First-principles data

| Formula | Space group | System | Method | Remark | Result |
|---|---|---|---|---|---|
| diamond (C) | - | interstitial O, charge q = 0, n_def = 1×10²⁰ cm⁻³ | HSE06 (partly with r²SCAN force constants) + T-matrix and Boltzmann transport | the same calculation in r2SCAN missed its lab check; from a small supercell, whose images affect the defect strongly | mean phonon-defect scattering rate (4 THz) 42 ns⁻¹; mean phonon-defect scattering rate (6 THz) 0.86 ns⁻¹; mean phonon-defect scattering rate (8 THz) 2.3 ns⁻¹; mean phonon-defect scattering rate (12 THz) 38 ns⁻¹; mean phonon-defect scattering rate (16 THz) 74 ns⁻¹; mean phonon-defect scattering rate (24 THz) 79 ns⁻¹ |
| periclase (MgO) | - | Be on the Mg site, 1×10²⁰ cm⁻³ neutral defects, Be displaced from the lattice site after relaxation | PBEsol (partly with r²SCAN force constants) + T-matrix and Boltzmann transport | the same calculation in r2SCAN missed its lab check | mean phonon-defect scattering rate (2 THz) 0.72 ns⁻¹; mean phonon-defect scattering rate (3 THz) 3.9 ns⁻¹; mean phonon-defect scattering rate (4 THz) 14 ns⁻¹; mean phonon-defect scattering rate (6 THz) 120 ns⁻¹; mean phonon-defect scattering rate (8 THz) 90 ns⁻¹; mean phonon-defect scattering rate (12 THz) 120 ns⁻¹ |
| zinc blende Ge₀.₅Si₀.₅ | - | Re on the Si site, ordered host, 1×10²⁰ defects per cm³ in charge state -1, excluding free-carrier scattering | r²SCAN + T-matrix and Boltzmann transport | this method missed its lab check on dopants that give free carriers; the real, disordered material conducts heat much less well | mean phonon-defect scattering rate (0.5 THz) 0.055 ns⁻¹; mean phonon-defect scattering rate (1 THz) 1.2 ns⁻¹; mean phonon-defect scattering rate (1.5 THz) 13 ns⁻¹; mean phonon-defect scattering rate (2 THz) 180 ns⁻¹; mean phonon-defect scattering rate (3 THz) 93 ns⁻¹; mean phonon-defect scattering rate (4 THz) 60 ns⁻¹ |
| zinc blende GaAs | F4̄3m | Li on the Ga site, q = -2, defect density 1×10²⁰ cm⁻³, without phonon-carrier scattering | HSE06 (partly with r²SCAN force constants) + T-matrix and Boltzmann transport | the same calculation in r2SCAN missed its lab check on dopants that give free carriers; the defect's scattering is probably a little low; the change in the bonds probably reaches beyond the atoms calculated; from a small supercell, whose images affect the defect strongly | mean phonon-defect scattering rate (0.5 THz) 0.055 ns⁻¹; mean phonon-defect scattering rate (1 THz) 1.1 ns⁻¹; mean phonon-defect scattering rate (1.5 THz) 9.8 ns⁻¹; mean phonon-defect scattering rate (2 THz) 50 ns⁻¹; mean phonon-defect scattering rate (3 THz) 46 ns⁻¹; mean phonon-defect scattering rate (4 THz) 58 ns⁻¹ |
| c-BN | - | C on the B site, q = +1, defect density 1×10²⁰ cm⁻³, without phonon-carrier scattering | r²SCAN + T-matrix and Boltzmann transport | this method missed its lab check on dopants that give free carriers; the defect's scattering is probably a little low | mean phonon-defect scattering rate (3 THz) 0.0038 ns⁻¹; mean phonon-defect scattering rate (4 THz) 0.014 ns⁻¹; mean phonon-defect scattering rate (6 THz) 0.083 ns⁻¹; mean phonon-defect scattering rate (8 THz) 0.29 ns⁻¹; mean phonon-defect scattering rate (12 THz) 1.7 ns⁻¹; mean phonon-defect scattering rate (16 THz) 6.4 ns⁻¹ |
| zinc blende AlAs | F4̄3m | Ti on the Al site, q = +1, defect density 1×10²⁰ cm⁻³, without phonon-carrier scattering | r²SCAN + T-matrix and Boltzmann transport | this method missed its lab check on dopants that give free carriers; the defect's scattering is probably a little low | mean phonon-defect scattering rate (0.5 THz) 0.026 ns⁻¹; mean phonon-defect scattering rate (1 THz) 0.47 ns⁻¹; mean phonon-defect scattering rate (1.5 THz) 2.9 ns⁻¹; mean phonon-defect scattering rate (2 THz) 13 ns⁻¹; mean phonon-defect scattering rate (3 THz) 58 ns⁻¹; mean phonon-defect scattering rate (4 THz) 50 ns⁻¹ |
| diamond cubic Si | Fd-3m | interstitial B, charge +1, no free-carrier scattering, 1e20 defects/cm³ | HSE06 (partly with r²SCAN force constants) + T-matrix and Boltzmann transport | the same calculation in r2SCAN missed its lab check on dopants that give free carriers; from a small supercell, whose images affect the defect strongly | mean phonon-defect scattering rate (1 THz) 0.017 ns⁻¹; mean phonon-defect scattering rate (1.5 THz) 0.11 ns⁻¹; mean phonon-defect scattering rate (2 THz) 0.43 ns⁻¹; mean phonon-defect scattering rate (3 THz) 5.0 ns⁻¹; mean phonon-defect scattering rate (4 THz) 45 ns⁻¹; mean phonon-defect scattering rate (6 THz) 140 ns⁻¹ |
| β-Ga2O3 | C2/m | Y on Ga's site, octahedral Ga site, neutral, 1e20 defects/cm³ | PBEsol (partly with r²SCAN force constants) + T-matrix and Boltzmann transport | the same calculation in r2SCAN missed its lab check | mean phonon-defect scattering rate (1.5 THz) 3.6 ns⁻¹; mean phonon-defect scattering rate (2 THz) 36 ns⁻¹; mean phonon-defect scattering rate (3 THz) 66 ns⁻¹; mean phonon-defect scattering rate (4 THz) 59 ns⁻¹; mean phonon-defect scattering rate (6 THz) 44 ns⁻¹ |
| 3C-SiC | F-43m | interstitial N, neutral, 1 unpaired electron, 1e20 defects/cm³ | HSE06 (partly with r²SCAN force constants) + T-matrix and Boltzmann transport | the same calculation in r2SCAN missed its lab check; leaves out scattering by the defect's spin or reorientation; from a small supercell, whose images affect the defect strongly | mean phonon-defect scattering rate (2 THz) 0.37 ns⁻¹; mean phonon-defect scattering rate (3 THz) 2.6 ns⁻¹; mean phonon-defect scattering rate (4 THz) 20 ns⁻¹; mean phonon-defect scattering rate (6 THz) 140 ns⁻¹; mean phonon-defect scattering rate (8 THz) 120 ns⁻¹; mean phonon-defect scattering rate (12 THz) 77 ns⁻¹ |
| beta-Si3N4 | P63/m | interstitial O, neutral, 1e20 defects/cm³ | r²SCAN + T-matrix and Boltzmann transport | this method missed its lab check; this method makes the pure crystal's conductivity far too high | mean phonon-defect scattering rate (2 THz) 0.16 ns⁻¹; mean phonon-defect scattering rate (3 THz) 2.5 ns⁻¹; mean phonon-defect scattering rate (4 THz) 3.4 ns⁻¹; mean phonon-defect scattering rate (6 THz) 81 ns⁻¹; mean phonon-defect scattering rate (8 THz) 77 ns⁻¹; mean phonon-defect scattering rate (12 THz) 74 ns⁻¹ |
| wurtzite ZnO | P63mc | Ca on Zn's site, neutral, 1e20 defects/cm³ | PBEsol (partly with r²SCAN force constants) + T-matrix and Boltzmann transport | the same calculation in r2SCAN missed its lab check; the longest shear waves are probably too slow | mean phonon-defect scattering rate (0.5 THz) 0.063 ns⁻¹; mean phonon-defect scattering rate (1 THz) 0.75 ns⁻¹ |
| diamond-cubic Ge | Fd3̄m | Rh at a substitutional site, q = -1, defect density 1×10²⁰ cm⁻³, without phonon-carrier scattering | PBEsol (partly with r²SCAN force constants) + T-matrix and Boltzmann transport | the same calculation in r2SCAN missed its lab check on dopants that give free carriers; rough, as its electronic state depends on the k-points; the host's gap nearly or wholly closes in this functional; the force constants are rough; sensitive to a small gap between the defect's levels | mean phonon-defect scattering rate (0.5 THz) 6.0 ns⁻¹; mean phonon-defect scattering rate (1 THz) 120 ns⁻¹; mean phonon-defect scattering rate (1.5 THz) 31 ns⁻¹; mean phonon-defect scattering rate (2 THz) 66 ns⁻¹; mean phonon-defect scattering rate (3 THz) 66 ns⁻¹; mean phonon-defect scattering rate (4 THz) 14 ns⁻¹ |
| zinc blende BP | F4̄3m | interstitial Na, q = +1, defect density 1×10²⁰ cm⁻³, without phonon-carrier scattering | r²SCAN + T-matrix and Boltzmann transport | this method missed its lab check on dopants that give free carriers | mean phonon-defect scattering rate (1.5 THz) 0.053 ns⁻¹; mean phonon-defect scattering rate (2 THz) 0.17 ns⁻¹; mean phonon-defect scattering rate (3 THz) 0.94 ns⁻¹; mean phonon-defect scattering rate (4 THz) 3.4 ns⁻¹; mean phonon-defect scattering rate (6 THz) 30 ns⁻¹; mean phonon-defect scattering rate (8 THz) 100 ns⁻¹ |
| zinc blende GaP | F4̄3m | Zr on the Ga site, q = +1, defect density 1×10²⁰ cm⁻³, without phonon-carrier scattering | HSE06 (partly with r²SCAN force constants) + T-matrix and Boltzmann transport | the same calculation in r2SCAN missed its lab check on dopants that give free carriers; the defect's scattering is probably a little low; from a small supercell, whose images affect the defect strongly | mean phonon-defect scattering rate (0.5 THz) 0.035 ns⁻¹; mean phonon-defect scattering rate (1 THz) 0.65 ns⁻¹; mean phonon-defect scattering rate (1.5 THz) 4.7 ns⁻¹; mean phonon-defect scattering rate (2 THz) 33 ns⁻¹; mean phonon-defect scattering rate (3 THz) 86 ns⁻¹ |
| zinc blende InP | F4̄3m | phosphorus monovacancy (V_P), q = +1, defect density 1×10²⁰ cm⁻³, without phonon-carrier scattering | HSE06 (partly with r²SCAN force constants) + T-matrix and Boltzmann transport | the same calculation in r2SCAN missed its lab check on dopants that give free carriers; the defect's scattering is probably a little low; a lower structure may have been missed; this charge state may not be the stable one | mean phonon-defect scattering rate (0.5 THz) 0.38 ns⁻¹; mean phonon-defect scattering rate (1 THz) 65 ns⁻¹; mean phonon-defect scattering rate (1.5 THz) 53 ns⁻¹; mean phonon-defect scattering rate (2 THz) 53 ns⁻¹; mean phonon-defect scattering rate (3 THz) 77 ns⁻¹ |
| zinc blende InAs | - | interstitial Li, q = +1, defect density 1×10²⁰ cm⁻³, without phonon-carrier scattering | r²SCAN + T-matrix and Boltzmann transport | this method missed its lab check on dopants that give free carriers; the defect's scattering is probably a little low; the host's gap nearly or wholly closes in this functional | mean phonon-defect scattering rate (0.5 THz) 0.023 ns⁻¹; mean phonon-defect scattering rate (1 THz) 0.79 ns⁻¹; mean phonon-defect scattering rate (1.5 THz) 17 ns⁻¹; mean phonon-defect scattering rate (2 THz) 40 ns⁻¹ |
| cubic BAs | - | Fe on the B site, q = +1, defect density 1×10²⁰ cm⁻³, without phonon-carrier scattering | r²SCAN + T-matrix and Boltzmann transport | this method missed its lab check on dopants that give free carriers | mean phonon-defect scattering rate (1.5 THz) 0.29 ns⁻¹; mean phonon-defect scattering rate (2 THz) 1.1 ns⁻¹; mean phonon-defect scattering rate (3 THz) 14 ns⁻¹; mean phonon-defect scattering rate (4 THz) 130 ns⁻¹; mean phonon-defect scattering rate (6 THz) 58 ns⁻¹; mean phonon-defect scattering rate (8 THz) 30 ns⁻¹ |
| wurtzite GaN | P63mc | P on Ga's site, charge +2, no free-carrier scattering, 1e20 defects/cm³ | PBEsol (partly with r²SCAN force constants) + T-matrix and Boltzmann transport | the same calculation in r2SCAN missed its lab check on dopants that give free carriers; the defect's scattering is probably a little low | mean phonon-defect scattering rate (1 THz) 0.026 ns⁻¹; mean phonon-defect scattering rate (1.5 THz) 0.14 ns⁻¹; mean phonon-defect scattering rate (2 THz) 0.49 ns⁻¹; mean phonon-defect scattering rate (3 THz) 3.2 ns⁻¹; mean phonon-defect scattering rate (4 THz) 18 ns⁻¹; mean phonon-defect scattering rate (6 THz) 76 ns⁻¹ |
| monoclinic HfO₂ | P2₁/c | P on the Hf site, defect charge +1, P in a relaxed off-site position, scattering by free carriers excluded, 1e20 defects per cm³ | r²SCAN + T-matrix and Boltzmann transport | this method missed its lab check on dopants that give free carriers; the defect's scattering is probably a little low; the host's anharmonic force constants fit less well than usual | mean phonon-defect scattering rate (1.5 THz) 23 ns⁻¹; mean phonon-defect scattering rate (2 THz) 95 ns⁻¹; mean phonon-defect scattering rate (3 THz) 110 ns⁻¹; mean phonon-defect scattering rate (4 THz) 120 ns⁻¹; mean phonon-defect scattering rate (6 THz) 140 ns⁻¹; mean phonon-defect scattering rate (8 THz) 180 ns⁻¹ |
| m-ZrO₂ | - | F on the O site, O_3c site, defect charge +1, N_def = 1×10²⁰ cm⁻³, scattering by carriers omitted | r²SCAN + T-matrix and Boltzmann transport | this method missed its lab check on dopants that give free carriers; the defect's scattering is probably a little low; the host's anharmonic force constants fit less well than usual | mean phonon-defect scattering rate (1.5 THz) 0.20 ns⁻¹; mean phonon-defect scattering rate (2 THz) 0.61 ns⁻¹; mean phonon-defect scattering rate (3 THz) 5.1 ns⁻¹; mean phonon-defect scattering rate (4 THz) 22 ns⁻¹; mean phonon-defect scattering rate (6 THz) 48 ns⁻¹; mean phonon-defect scattering rate (8 THz) 47 ns⁻¹ |
| alpha-Al₂O₃ | - | C on the Al site, defect charge +1, C in a relaxed off-site position, scattering by free carriers excluded, 1e20 defects per cm³ | r²SCAN + T-matrix and Boltzmann transport | this method missed its lab check on dopants that give free carriers; the defect's scattering is probably a little low | mean phonon-defect scattering rate (2 THz) 1.5 ns⁻¹; mean phonon-defect scattering rate (3 THz) 7.5 ns⁻¹; mean phonon-defect scattering rate (4 THz) 24 ns⁻¹; mean phonon-defect scattering rate (6 THz) 170 ns⁻¹; mean phonon-defect scattering rate (8 THz) 200 ns⁻¹; mean phonon-defect scattering rate (12 THz) 210 ns⁻¹ |
| ZnInGaO₄ | R3m | Mg on the In site, ordered host, 1×10²⁰ defects per cm³ in charge state +1, excluding free-carrier scattering | r²SCAN + T-matrix and Boltzmann transport | this method missed its lab check on dopants that give free carriers; the defect's scattering is probably a little low; the real, disordered material conducts heat much less well | mean phonon-defect scattering rate (0.5 THz) 0.087 ns⁻¹; mean phonon-defect scattering rate (1 THz) 1.4 ns⁻¹; mean phonon-defect scattering rate (1.5 THz) 8.6 ns⁻¹; mean phonon-defect scattering rate (2 THz) 24 ns⁻¹; mean phonon-defect scattering rate (3 THz) 65 ns⁻¹; mean phonon-defect scattering rate (4 THz) 92 ns⁻¹ |
| zinc blende ZnSe | - | Be on the Zn site, charge q = 0, n_def = 1×10²⁰ cm⁻³ | HSE06 (partly with r²SCAN force constants) + T-matrix and Boltzmann transport | the same calculation in r2SCAN missed its lab check; a lower structure may have been missed; this charge state may not be the stable one | mean phonon-defect scattering rate (0.5 THz) 0.025 ns⁻¹; mean phonon-defect scattering rate (1 THz) 0.56 ns⁻¹; mean phonon-defect scattering rate (1.5 THz) 4.1 ns⁻¹; mean phonon-defect scattering rate (2 THz) 18 ns⁻¹; mean phonon-defect scattering rate (3 THz) 59 ns⁻¹ |
| wurtzite AlN | - | interstitial Na, q = +1, defect density 1×10²⁰ cm⁻³, without phonon-carrier scattering | HSE06 (partly with r²SCAN force constants) + T-matrix and Boltzmann transport | the same calculation in r2SCAN missed its lab check on dopants that give free carriers; the defect's scattering is probably a little low | mean phonon-defect scattering rate (2 THz) 0.24 ns⁻¹; mean phonon-defect scattering rate (3 THz) 1.3 ns⁻¹; mean phonon-defect scattering rate (4 THz) 4.2 ns⁻¹; mean phonon-defect scattering rate (6 THz) 31 ns⁻¹; mean phonon-defect scattering rate (8 THz) 110 ns⁻¹; mean phonon-defect scattering rate (12 THz) 160 ns⁻¹ |
| argutite (GeO₂) | - | germanium monovacancy (V_Ge), q = -4, defect density 1×10²⁰ cm⁻³, without phonon-carrier scattering | HSE06 (partly with r²SCAN force constants) + T-matrix and Boltzmann transport | the same calculation in r2SCAN missed its lab check on dopants that give free carriers; the defect's scattering is probably a little low; the change in the bonds probably reaches beyond the atoms calculated; a lower structure may have been missed; this charge state may not be the stable one | mean phonon-defect scattering rate (1.5 THz) 1.5 ns⁻¹; mean phonon-defect scattering rate (2 THz) 4.4 ns⁻¹; mean phonon-defect scattering rate (3 THz) 25 ns⁻¹; mean phonon-defect scattering rate (4 THz) 120 ns⁻¹; mean phonon-defect scattering rate (6 THz) 180 ns⁻¹; mean phonon-defect scattering rate (8 THz) 230 ns⁻¹ |